Simulation summary

Compound & Theory & Remark & Silver vacancy formation energy [eV] & E_f(Ag_i) [eV] \\
\hline
Ag self-diffusion along the Σ17 (410)[001] symmetric tilt grain boundary in fcc Ag & r²SCAN & this method missed its lab check & 0.36 & 0.15 \\